First-principles data

formula	space group	system	method	result	experiment
ScAu2 (110)	No. 139	-	r²SCAN	surface energy σ 1.20 J/m2	-
Ba2CuO2Br	R-3m	-	HSE06	calculated band gap Eg 3.82 eV	-
Si31Bi (411)	No. 217	-	r²SCAN	surface energy σ 1.41 J/m2	-
Ni	Fm-3m	(100) surface	r2SCAN+rVV10	work function 5.06 eV	work function = 5.27 eV (fcc, (100) face)